First-principles data

- tetragonal CsIn$_{3}$K (No. 139): DFT (LDA) (remark: doubtful: it includes the strain energy of another functional's geometry) enthalpy of mixing ΔH$_{mix}$ from the I4/mmm end members Cs$_{2}$In$_{3}$ and K$_{2}$In$_{3}$ 13.80 meV atom⁻¹